SiH₄* → SiH₃* + H* on Rh(111) precovered with 4.0 Cl/nm², 1.01 nm² cell; harmonic transition-state theory on optB88-vdW//rev-vdW-DF2 (remark: the same calculation in rev-vdW-DF2 missed its lab check on clean surfaces' barriers; any barrier to entering the layer is left out; no saddle was found on the path; further bonds break past the saddle); log10 of the reaction probability per collision from the gas (300 °C, if the layer doesn't block it) 0.0
MoO₂Cl₂* → MoOCl₂* + O* on Mo(110) precovered with 10.7 Si/nm², 1.12 nm² cell; harmonic transition-state theory on RPBE//rev-vdW-DF2 (remark: the barrier may be too high, as the path starts above the reactants' lowest state; the saddle has no imaginary mode on a rigid slab; the surface itself rearranges; may be too fast, as any rise to the separated fragments isn't counted); log10 of the reaction probability per collision from the gas (300 °C) -2.9
reaction Ru(EtCp)(dmpd)* → Ru(CH3C(CH)CHC(CH2)CH3)(EtCp)* + H* on Ru(0001) precovered with 10.1 H per nm², 1.59 nm² cell, dmpd: 2,4-dimethylpentadienyl; harmonic transition-state theory on r2SCAN+rVV10//rev-vdW-DF2 (remark: the same calculation in rev-vdW-DF2 missed its lab check on clean surfaces' barriers; the search may have missed a lower arrangement of the layer; any barrier to entering the layer is left out; may be too fast, as any rise to the separated fragments isn't counted); log10 of the reaction probability per collision from the gas (300 °C, if the layer doesn't block it) 0.0
N₂H₄(ad) → 2 NH₂(ad) on Ir(111) (NH precoverage: 3.9 nm⁻²), 1.03 nm² cell; harmonic transition-state theory on RPBE//rev-vdW-DF2 (remark: the layer has a lower arrangement that the search missed; the search may have missed a lower arrangement of the layer; any barrier to entering the layer is left out); log10 of the reaction probability per collision from the gas (300 °C, if the layer doesn't block it) -6.0